Compound, System, Theory, Remark, Result
F absorbed interstitially below the ferromagnetic Co(0001) surface, "2.1 F atoms/nm², most stable site up to 2.15 Å deep", RPBE on rescaled rev-vdW-DF2 geometries, the same calculation in rev-vdW-DF2 missed its lab check on pure metals, "absorption energy (F taken from gaseous HF minus ½ H2, negative if exothermic) 3.94 eV; energy relative to F on the surface 4.28 eV"
H absorbed interstitially below the ferromagnetic Ni(100) surface, "1.8 H atoms/nm², most stable site up to 2.15 Å deep", BEEF-vdW on rescaled rev-vdW-DF2 geometries, the same calculation in rev-vdW-DF2 missed its lab check on pure metals, "absorption energy (H taken from gaseous ½ H2, negative if exothermic) 0.38 eV; energy relative to H on the surface 0.66 eV"
P at a subsurface interstitial site of W(100), "1.2 P atoms/nm², most stable site 2.15 to 4.3 Å deep", rev-vdW-DF2, "this method missed its lab check on pure metals; metastable, as a structure with a displaced host atom lies over 1 eV lower", "absorption energy (P taken from gaseous PH3 minus 3/2 H2, negative if exothermic) 4.69 eV; energy relative to P on the surface 8.16 eV"
subsurface O_i in NiAl(100) (Al termination), "1.5 O atoms/nm², most stable site 2.15 to 4.3 Å deep", rev-vdW-DF2, this method missed its lab check on pure metals; the clean slab may be magnetic, "absorption energy (O taken from gaseous H2O minus H2, negative if exothermic) 1.14 eV"
boron interstitial in the subsurface region of θ-CuAl2(001) (Al-terminated), "1.4 B atoms/nm², most stable site 2.15 to 5 Å deep", BEEF-vdW on rescaled rev-vdW-DF2 geometries, the same calculation in rev-vdW-DF2 missed its lab check on pure metals, "absorption energy (B taken from gaseous BH3 minus 3/2 H2, negative if exothermic) 0.19 eV; energy relative to B on the surface 0.20 eV"
subsurface interstitial O under the Mo/Si-terminated tetragonal MoSi2(110) surface, "1.9 O atoms/nm², most stable site up to 2.15 Å deep", BEEF-vdW on rescaled rev-vdW-DF2 geometries, the same calculation in rev-vdW-DF2 missed its lab check on pure metals; a host atom moved far off its site, "absorption energy (O taken from gaseous H2O minus H2, negative if exothermic) 1.41 eV; energy relative to O on the surface 2.34 eV"
subsurface C_i below TiN(100), "1.4 C atoms/nm², most stable site 2.15 to 4.3 Å deep", r2SCAN+rVV10 on rescaled rev-vdW-DF2 geometries, the same calculation in rev-vdW-DF2 missed its lab check on pure metals; a host atom moved far off its site, "absorption energy (C taken from gaseous CH4 minus 2 H2, negative if exothermic) 6.22 eV"
Cl at a subsurface interstitial site of Ti(0001), "1.9 Cl atoms/nm², most stable site 2.15 to 4.3 Å deep", r2SCAN+rVV10 on rescaled rev-vdW-DF2 geometries, "the same calculation in rev-vdW-DF2 missed its lab check on pure metals; magnetic, but relaxed without spin", "absorption energy (Cl taken from gaseous HCl minus ½ H2, negative if exothermic) -0.29 eV; energy relative to Cl on the surface 2.86 eV"
Si at a subsurface interstitial site of the N-terminated ε-phase TaN(10-11) surface, "1.2 Si atoms/nm², most stable site 2.15 to 4.3 Å deep", BEEF-vdW on rescaled rev-vdW-DF2 geometries, "the same calculation in rev-vdW-DF2 missed its lab check on pure metals; a host atom moved far off its site; metastable, as a structure with a displaced host atom lies over 1 eV lower", "absorption energy (Si taken from solid Si, negative if exothermic) 7.47 eV; energy relative to Si on the surface 7.78 eV"